Computed values

According to HSE06 hybrid DFT, (V_O + F) near the interface of GaN(0001) with overlying Al₂O₃ (2.7 Å into amorphous Al₂O₃ from interface 1 (Ga face, (0001), of GaN)) (remark: one site in one model; shallow levels aren't counted) has a lowest-energy charge state over the entire GaN bandgap of 1 e.